Calculated properties

crystal; case; functional; remark; initial-state O 1s core-level binding energy shift relative to the O average in the defect-free film [eV]; ΔEB(O 1s, initial state) with respect to the same site in the defect-free cell [eV]
amorphous InGaZnO₄ generated with a cooling rate of 3 K/ps; "O atom (bonded to 2 In and 1 Zn; 3.00 Å from the defect) at an O vacancy holding two H (charge +2; as one H on metal and a hydroxyl; the missing O was bonded to 1 In, 1 Ga and 2 Zn; nearest metals Ga at 1.9 Å, Zn at 2.1 Å, Zn at 2.5 Å, In at 2.6 Å and Ga at 3.5 Å)"; DFT (r2SCAN); "not checked against measurements; a learned potential made the glass; includes a lasting rearrangement of the glass; without the cell's charged background, about 0.2 eV higher per unit of positive charge; with the core hole its sign may differ"; -0.33; 0.11